Compound, Space group, Functional, Intensity reflection coefficient at 450 nm [%], Intensity reflection coefficient at 550 nm [%], Intensity reflection coefficient at 633 nm [%], Intensity reflection coefficient at 650 nm [%]
tetragonal VFeCo, I4mm, r²SCAN, 55, 51, 56, 55
tetragonal TiZnAl2, P4/mmm, r²SCAN, 48, 55, 50, 50
tetragonal MgVPt2, P4/mmm, r²SCAN, 58, 61, 60, 60
tetragonal AgCuF4, I4/mcm, r2SCAN+U, 10, 9, 3, 2
tetragonal HfPt6Zn, P4/mmm, r²SCAN, 61, 59, 55, 54
orthorhombic CaAu3Sb2, Immm, r²SCAN, 54, 64, 64, 64
tetragonal CrRh4, I4/mmm, r²SCAN, 70, 75, 78, 78
orthorhombic Ba3Pt2Zn9, Immm, r²SCAN, 48, 50, 58, 58
Ru2CrSb, Fm-3m, r²SCAN, 54, 55, 54, 53
tetragonal La2ScMg, P4/mmm, r²SCAN, 58, 59, 65, 66
monoclinic Ta2VC2, C2/m, r²SCAN, 46, 49, 50, 50
NbNi4In, Cmcm, r²SCAN, 62, 62, 61, 62
hexagonal MgAgGa, P-6m2, r²SCAN, 79, 73, 66, 64
orthorhombic La3Ir4Si4, Immm, r²SCAN, 44, 45, 48, 48
orthorhombic Sc4PtAu3, Pmm2, r²SCAN, 38, 52, 59, 60
tetragonal ScRu2IrC, P4/mmm, r²SCAN, 56, 52, 49, 48
tetragonal Sr2ZrIrO6, I4/m, r²SCAN, 17, 15, 12, 12
orthorhombic ScNiSi3, Cmmm, r²SCAN, 51, 52, 52, 52
La4Bi2N2Se, C2/m, r2SCAN+rVV10, 34, 31, 29, 28
tetragonal Ac3V2N6, I4/mmm, r²SCAN, 33, 33, 35, 35
tetragonal Hf8Pd3Zn, P4/mmm, r²SCAN, 56, 52, 59, 59
rhombohedral Zr3Pt4, R-3, r²SCAN, 45, 51, 54, 55
orthorhombic LaPd6Si6, Ibam, r²SCAN, 48, 51, 50, 50
cubic VCrFe6, Pm-3, r²SCAN, 54, 62, 62, 61